DFT results

* tetragonal ordered ZnS0.5Se0.5 (P-4m2): revPBE+D3(BJ) theoretical minimum direct band gap 1.804 eV
* cubic TmYAg2 (Fm-3m), +1.5% (111) biaxial strain: MACE-MPA-0 (machine-learned potential) E_strained − E_unstrained 4.063 meV/atom, half-trace of the in-plane stress tensor (compression negative) 1.796 GPa
* hexagonal In3PAs2 (P63mc): PET-OMat-S+D3(BJ) (machine-learned potential) lowest optical phonon frequency at Γ (imaginary shown as negative) 27.37 cm⁻¹
* tetragonal AgAl3 (P4/mmm), -1% (001) biaxial strain: DFT (PBE) (remark: without LO-TO splitting) highest Γ-point phonon frequency 294 cm⁻¹
* cubic Zn3Bi2 (Pn-3m), at 1.5 GPa: r2SCAN meta-GGA (remark: doubtful) density of states within about 0.2 eV of the Fermi energy 0.250 states/eV per atom
* tetragonal PtCo2Ni (P4/mmm): DFT (PBEsol) density of states within about 0.2 eV of the Fermi energy 1.088 states/eV per atom, average Fermi velocity 3.144 10⁵ m/s, degree of spin polarisation around E_F -68.44 %, maximum atom-resolved spin moment 1.904 μB
* monoclinic Hf2TiWN4 (P2/m): DFT (PBEsol) (remark: doubtful: it includes the strain energy of another functional's geometry) ΔE_f -1.5 eV/atom
* monoclinic LuNbO4 (P2/c), under biaxial strain of +1.5% in the (001) plane, other dimensions fixed: r2SCAN meta-GGA E_strained − E_unstrained 5.182 meV/atom, half-trace of the in-plane stress tensor (compression negative) 5.210 GPa
* Zn2SeTe (P-4m2): HSE06 hybrid DFT theoretical minimum direct band gap 1.581 eV [observed: ZnSe0.5Te0.5 (alloy, F-43m): band gap = 2.12 eV]
* monoclinic MgHfO3 (C2/m): DFT (PBE) electron effective mass 0.42 mₑ
* TiTaNbC3 (I4mm), -1% uniaxial strain along [110]: r2SCAN meta-GGA unit-cell parameter a 3.124 Å, cell length c 13.30 Å, calculated density 9.152 g/cm3, mean nearest-neighbor separation 2.178 Å, shortest C–X distance (X in the first shell) 2.162 Å, longest C–neighbour distance in the first coordination sphere 2.303 Å
* HoFe6Ga6 (Immm): DFT (PBE) unit-cell parameter a 5.023 Å, unit-cell parameter b 8.497 Å, cell length c 8.649 Å
* tetragonal Sr2ZrSnO6 (P4/m), +0.5% (110) biaxial strain: DFT (PBEsol) lattice strain perpendicular to the (110) planes -0.285 %
* rhombohedral ordered RuGe0.75Si0.25 (R3): DFT (PBE) single-crystal elastic constant C44 71.94 GPa
* α-PbO2-type MgF2: DFT (PBEsol) Θ_D (elastic) 583.8 K [observed: MgF2 (rutile, P42/mnm): Debye temperature = 602 K (from elastic constants)]
* cubic ordered Si0.625Ge0.375 (P-43m), at 1.5 GPa: GFN1-xTB (tight binding) lowest optical phonon frequency at Γ (imaginary shown as negative) 73.91 cm⁻¹
* trigonal Cu2GaScO4 (P-3m1): PBEsol0 theoretical minimum direct band gap 4.338 eV
* rhombohedral Li8HfO6 (R-3), under uniaxial strain of +1% in the [0001] direction: GLLB-SC hole conductivity effective mass (directional harmonic mean) 1.844 mₑ
* cubic ZrHg3 (Pm-3m): r2SCAN+rVV10 single-crystal elastic constant C44 48.18 GPa, Poisson's ratio (Voigt–Reuss–Hill average) 0.368, longitudinal sound speed in the polycrystalline material 3.205 km/s, transverse sound velocity v_t of the polycrystalline aggregate 1.464 km/s, Θ_D (elastic) 177.3 K
* SnB2CrO6 (P-1): r2SCAN meta-GGA total magnetic moment per atom 0.0 μB/atom
* tetragonal SnWO5 (I4mm): CHGNet 0.3.0 (machine-learned potential) V/N 19 Å³ per atom
* hexagonal WSi2 (P6/mmm): PET-OMat-S (machine-learned potential) ΔE_f 0.4 eV/atom [observed: WSi2 (I4/mmm): formation enthalpy = -91.8 kJ/mol]
* L12 Ni3Al: DFT (PBE) total magnetic moment per atom 0.2 μB/atom [observed: saturation moment per atom = 0.0575 μB (L12)]
* ZnSiO3 (C2/m), +1% uniaxial strain along [010]: DFT-LDA electron effective mass 0.34 mₑ